At the r²SCAN level, the 193Ir Mössbauer spectrum of MoFeIr2 [I4/mmm] shows a Mössbauer quadrupole splitting of iridium of 0.69 mm/s, an electric field gradient V_zz at Ir of 4.47 ×10²¹ V/m² and an Ir-site field-gradient asymmetry parameter of 0.00.
At the r²SCAN level, orthorhombic Sr2OsO5 [Pnma, no. 62] shows an electric field gradient V_zz at Os of 16.0 ×10²¹ V/m², an Os-site field-gradient asymmetry parameter of 0.85, an Os NQCC (absolute value) of 332 MHz and a highest Os NQR frequency of 185 MHz.
At the r2SCAN+rVV10 level, the 193Ir Mössbauer effect in tetragonal Rb2IrBr2Cl4 [I4/mmm, no. 139] shows a Mössbauer quadrupole splitting of iridium of 2.63 mm/s, an electric field gradient V_zz at Ir of 17.1 ×10²¹ V/m² and an Ir-site field-gradient asymmetry parameter of 0.00.
According to r2SCAN+rVV10, tetragonal Zr3GeO8(001) with a cubic Sc4C3(100) overlayer has an interface dipole potential of -1.55 eV.
As measured, K (Im-3m) has a longitudinal speed of sound of 2.47 km/s (293 K), a transverse speed of sound of 1.22 km/s (293 K) and a Debye temperature of 91 K (calorimetric, limit T to 0 K). At the LAK level, cubic K [Im-3m, no. 229] shows a speed of sound for longitudinal waves of 2.48 km s⁻¹, a shear sound velocity of 1.21 km s⁻¹ and a Debye temperature T_D of 91.9 K.
At the r²SCAN level, monoclinic BaRuV2O8 [C2/m, no. 12] shows a mean atomic volume of 15 Å³ per atom.
According to r²SCAN, the 197Au Mössbauer effect in hexagonal PrAuPb [P63/mmc, no. 194] has a Mössbauer quadrupole splitting of gold of 2.29 mm/s, an electric field gradient V_zz at Au of 21.6 ×10²¹ V/m² and an Au-site field-gradient asymmetry parameter of 0.00.
When BaCuTeF (P4/nmm) is measured, the band gap is 2.3 eV (298 K, bulk sample). According to G0W0@r2SCAN, tetragonal BaCuTeF [P4/nmm, no. 129] (geometry: r2SCAN) has a calculated energy band gap of 2.2 eV.
According to r²SCAN, tetragonal RhIr6Pt [P4/mmm, no. 123] has an electric field gradient V_zz at Pt of 0.70 ×10²¹ V/m² and a Pt-site field-gradient asymmetry parameter of 0.00.
According to r2SCAN+rVV10 with HSE06 band edges, W_{Ta} in hexagonal Ta6O13(TeO3)2 [P63/m, no. 176] (in the growth limit that most favours this defect) has a defect formation enthalpy with the Fermi energy at midgap of 0.10 eV.
At the r²SCAN level, monoclinic PtAuSbO6 [C2/c, no. 15] shows a m_e* (DOS) of 0.91 m_e, a 300 K effective density of conduction-band states N_C of 2.2e+19 cm⁻³, a CB1–CB2 separation of 0.91 eV, a hole effective mass of 2.1 m_e, a density of states effective mass of holes of 3.3 m_e and a hole effective density of states (Nv) at room temperature of 1.5e+20 cm⁻³.
At the r2SCAN + SOC level, Sc5TiAl4 [P4/mmm] shows a μ_orb of Ti (spins ∥ c) of -0.014 μB and an orbital moment of Ti for a-axis magnetisation of -0.016 μB.